{"formula": "Y8Ge3TeSe4", "sg": "R-3m", "case": "neutral interstitial Y, vs. pure elements, 32 atoms/cell", "xc": "r²SCAN", "E_f [eV]": 4.57}
{"formula": "Pb7S4Se3", "sg": "Cm", "case": "Au-for-Pb substitution (site 7 of 7), substitution level 1/21", "xc": "GGA-PBEsol", "substitution energy E_sub [eV]": 2.10}